MgGa2Se4 [I-4], (103) surface; r2SCAN+rVV10; surface energy 0.67 J/m2
rhombohedral PbZr$_{4}$C$_{3}$ [R$\bar{3}$m, no. 166], (01$\bar{1}$8) surface; r2SCAN; surface energy 1.45 J/m2
hexagonal InMgCl$_{3}$ [P6$_{3}$/mmc, no. 194], (21$\bar{3}$0) surface; r2SCAN+rVV10; surface energy 0.18 J/m2
CuAl2-type diiron boride, (332) surface; r2SCAN; surface energy 2.83 J/m2
orthorhombic CoSr$_{4}$SbO$_{8}$ [Cmmm, no. 65], (111) surface; r2SCAN; surface energy 1.01 J/m2
1T-tin(IV) sulfide, (0001) surface; r2SCAN+rVV10; surface energy 0.14 J/m2
monoclinic NbTa$_{2}$Ti$_{2}$C$_{5}$ [C2/m, no. 12], (10$\bar{3}$) surface; r2SCAN; surface energy 1.73 J/m2
tetragonal TaCuF$_{6}$ [P4$_{2}$/mcm, no. 132], (102) surface, alt. termination; r2SCAN+rVV10 (remark: may be polar); surface energy 1.08 J/m2
trigonal Ni$_{3}$Sr$_{4}$O$_{9}$ [P321, no. 150], (10$\bar{1}$1) surface; r2SCAN (remark: may be polar); surface energy 1.14 J/m2
orthorhombic Th$_{3}$B$_{2}$N$_{3}$ [Cmmm, no. 65], (101) surface; r2SCAN+rVV10; surface energy 1.71 J/m2
hexagonal ZnPdGd [P$\bar{6}$2m, no. 189], (11$\bar{2}$0) surface; r2SCAN; surface energy 1.21 J/m2
GaAsS3 [Cmc21], (110) surface; r2SCAN+rVV10; surface energy 0.27 J/m2
RuNbSb half-Heusler, (210) surface; r2SCAN; surface energy 2.16 J/m2
NaGdTi2O6 [Pmn21], (100) surface; r2SCAN+U; surface energy 1.27 J/m2
monoclinic C$_{4}$N$_{4}$S$_{3}$ [P2$_{1}$/m, no. 11], (031) surface; r2SCAN+rVV10; surface energy 0.18 J/m2
cubic BiCoTi [F$\bar{4}$3m, no. 216], (210) surface, without spin polarization; PBEsol; surface energy 1.82 J/m2
tetragonal Al$_{2}$Ag$_{2}$Dy [P4/nmm, no. 129], (001) surface; r2SCAN; surface energy 1.29 J/m2
orthorhombic Cu$_{5}$BaAs$_{3}$ [Cmcm, no. 63], (010) surface; r2SCAN; surface energy 0.60 J/m2
delafossite silver indium oxide [R$\bar{3}$m, no. 166], (01$\bar{1}$2) surface; r2SCAN+rVV10; surface energy 0.96 J/m2
cubic Ir$_{3}$Cr [Pm$\bar{3}$m, no. 221], (111) surface; r2SCAN; surface energy 2.65 J/m2
monoclinic Bi$_{14}$O$_{24}$S [Cm, no. 8], (22$\bar{1}$) surface; r2SCAN+rVV10; surface energy 0.42 J/m2
monoclinic zinc tungstate [P2/c, no. 13], (010) surface; r2SCAN; surface energy 0.47 J/m2
monoclinic CdSbP [C2, no. 5], (13$\bar{1}$) surface; r2SCAN+rVV10 (remark: perhaps lowered by a distortion); surface energy 0.63 J/m2
ZrRhSb [F-43m], (331) surface; r2SCAN+rVV10 (remark: may be polar); surface energy 2.12 J/m2
tetragonal Fe$_{4}$YGe$_{2}$ [P4$_{2}$/mnm, no. 136], (110) surface; r2SCAN; surface energy 1.64 J/m2
Y2FeRh3 [P63/mmc], (0001) surface; r2SCAN; surface energy 1.90 J/m2
rhombohedral AlInO$_{2}$ [R$\bar{3}$m, no. 166], (0001) surface; r2SCAN+rVV10; surface energy 0.79 J/m2
As4S3 [Pnma], (100) surface; r2SCAN+rVV10; surface energy 0.16 J/m2
perovskite KMgF3 [Pm-3m], (100) surface; r2SCAN; surface energy 0.60 J/m2
tetragonal Ga$_{2}$Ti [I4$_{1}$/amd, no. 141], (118) surface; r2SCAN; surface energy 1.36 J/m2
trigonal Pd$_{2}$BiTe$_{3}$ [P$\bar{3}$m1, no. 164], (0001) surface; r2SCAN+rVV10; surface energy 0.47 J/m2
orthorhombic Rh$_{6}$FeB$_{3}$ [Cmc2$_{1}$, no. 36], (310) surface; r2SCAN; surface energy 2.25 J/m2